Calculated properties

When Y4ScAl2 [R-3m] is calculated with r²SCAN, the paramagnetic Curie temperature θp is 203 K.

We ran r2SCAN+U on Cd2 Eu1 Sb2 [P-3m1] and found that its paramagnetic Curie temperature θp is -0.090 K. Experiment gives it a Curie-Weiss temperature of 5.4 K (powder, ESR intensity).

When B4 Cr2 Sc1 [Immm] is calculated with r²SCAN (remark: The state that began with all its spins parallel has moments of quite other sizes, and lies 99 meV per spin above this order in r2SCAN, which is far less than in the model. So its spins don't follow the model, and none of these values can be relied on), the paramagnetic Curie temperature θp is -878 K.

When Cl6 Cs2 Li1 V1 [P-3m1] is calculated with r2SCAN+U+rVV10, the paramagnetic Curie temperature θp is -3.5 K.

We ran r²SCAN on S6 V5 [P-31c] and found that its paramagnetic Curie temperature θp is -502 K. When S6 V5 (phase not stated) is measured, the Curie-Weiss temperature is 4 K (Curie-Weiss fit with temperature-independent term, magnetic susceptibility).

We ran r²SCAN on Mn1 W1 Zr1 [Imma] and found that its paramagnetic Curie temperature θp is 78 K.

We ran r2SCAN+U on Br3 C1 Eu2 Li1 N2 [Fd-3m] and found that its paramagnetic Curie temperature θp is 3.9 K.

When double perovskite Ba2CaIrO6 is calculated with r²SCAN, the paramagnetic Curie temperature θp is -313 K.

When Mn1 Ni1 Si2 Zr1 [I-4m2] is calculated with r²SCAN, the paramagnetic Curie temperature θp is -20 K.

We ran r²SCAN on V3Cu2 [I4/mmm] (remark: The state that began with all its spins parallel has lost its moments, and lies 36 meV per spin above this order in r2SCAN, which is far less than parallel spins do in the model. So its spins don't follow the model, and none of these values can be relied on) and found that its paramagnetic Curie temperature θp is -327 K.

When Mn1 P1 S1 [Pmn21] is calculated with r²SCAN (remark: With all its spins parallel, the crystal lies 3.5 meV per spin above this order in r2SCAN, which is far less than in the model. So its spins don't follow the model, and none of these values can be relied on), the paramagnetic Curie temperature θp is 170 K.

We ran r²SCAN on Sc2Cr2C3 [C2/m] and found that its paramagnetic Curie temperature θp is 132 K.